Formula	Space group	System	Method	Volume [Å³/atom]
TaP (tantalum phosphide)	I4$_{1}$md	[001] axis strained uniaxially by -1%	r2SCAN+rVV10	15.6
BeHgPbSe$_{4}$	Ama2	-	PBEsol	25.7